According to DFT (r2SCAN), SiGe (F-43m) with P on 3.7% of the Ge sites (8.7×10²⁰ cm⁻³) (ordered alloy, periodic array of neutral dopants, at the undoped r2SCAN lattice, no spin-orbit coupling) (remark: the same calculation in HSE06 missed its lab check; the Fermi level is uncertain) has a Fermi level position above the VBM of 1.006 eV.

According to LAK on r2SCAN geometries, heavily hydrogen-doped ZnO (P63mc, 6.25% of the oxygen replaced, 2.6×10²¹ dopant atoms/cm³) (regular array of uncharged dopant atoms, r2SCAN-optimized cell of the undoped host, site point group 3m, spin-orbit effects omitted) (remark: the same calculation in HSE06 missed its lab check; another form is close in energy, and other methods may prefer it; the Fermi level is uncertain) has a Fermi level position above the VBM of 2.975 eV and a blue shift of the absorption edge of 1.738 eV.

According to TASK on r2SCAN geometries, Bi-doped SiGe (F-43m, 7.3×10²⁰ cm⁻³, 3.12% of Si sites substituted) (ordered alloy, periodically repeated neutral dopants, lattice constants fixed at the undoped r2SCAN values, no SOC) (remark: the same calculation in HSE06 missed its lab check; the band is ill-defined at some k-points; the Fermi level is uncertain) has a Fermi level position above the VBM of 1.241 eV.

At the LAK on r2SCAN geometries level, SiGe (F-43m) with Sb on 0.926% of the Si sites (2.2×10²⁰ cm⁻³) (ordered alloy, periodic array of neutral dopants, at the undoped r2SCAN lattice, no spin-orbit coupling) (remark: the same calculation in HSE06 missed its lab check) shows a Fermi level position above the VBM of 1.203 eV, an optical effective mass of the conduction electrons of 0.319 mₑ and an unscreened Drude plasma energy of 0.969 eV.

At the TASK on r2SCAN geometries level, InGaZnO4 (R3m) with Ta on 6.25% of the Ga sites (7.7×10²⁰ cm⁻³) (crystal with Ga and Zn in separate layers, periodic array of neutral dopants, at the undoped r2SCAN lattice, no spin-orbit coupling) (remark: the same calculation in HSE06 missed its lab check) shows a Fermi level position above the VBM of 3.943 eV, a blue shift of the absorption edge of 1.306 eV, an optical effective mass of the conduction electrons of 0.533 mₑ and an unscreened Drude plasma energy of 1.99 eV.

At the LAK on r2SCAN geometries level, InGaZnO$_4$ (R3m) containing 3.1×10²¹ cm⁻³ of Ti_Ga defects (25% of Ga sites) (crystal with separate Ga and Zn layers, neutral dopants in a periodic supercell, undoped r2SCAN lattice parameters, without SOC) (remark: the same calculation in HSE06 missed its lab check; dopant states pin the Fermi level, so the carrier count is an estimate) shows a Fermi level position above the VBM of 3.670 eV, a blue shift of the absorption edge of 1.704 eV, an optical effective mass of the conduction electrons of 0.630 mₑ and an unscreened Drude plasma energy of 2.02 eV.

At the TASK on r2SCAN geometries level, heavily iodine-doped ZnO (P63mc, 6.25% of the oxygen replaced, 2.6×10²¹ dopant atoms/cm³) (regularly spaced neutral dopants, constrained to the pristine r2SCAN cell, no SO coupling) (remark: the same calculation in HSE06 missed its lab check; the Fermi level is uncertain) shows a Fermi level position above the VBM of 3.278 eV and a blue shift of the absorption edge of 1.447 eV.

According to DFT (r2SCAN), InGaZnO$_4$ (R3m) containing 1.4×10²¹ cm⁻³ of F_O defects (2.78% of O sites) (crystal with Ga and Zn in separate layers, periodic array of neutral dopants, site beside 1 Ga and 3 Zn, at the undoped r2SCAN lattice, site symmetry m, no spin-orbit coupling) (remark: the same calculation in HSE06 missed its lab check; another form is close in energy, and other methods may prefer it) has a Fermi level position above the VBM of 3.106 eV, a blue shift of the absorption edge of 1.370 eV, an optical effective mass of the conduction electrons of 0.467 mₑ and an unscreened Drude plasma energy of 2.01 eV.